DFT results

bare monoclinic ZrO2(-111), surface Zr atom (bonded to 6 O, and to N of the adsorbate; 1.4 Å below the adsorbate-free surface's top heavy atom; one of 2 alike) beside intact adsorbed N2H4, coverage 0.75 per nm² by PBEsol ΔSCF on r2SCAN+rVV10 geometries (remark: its lab check passed, but had no case like this; less sure for a transition metal in a compound) → EB(Zr 3d5/2) − EB(substrate Zr 3d5/2) 0.01 eV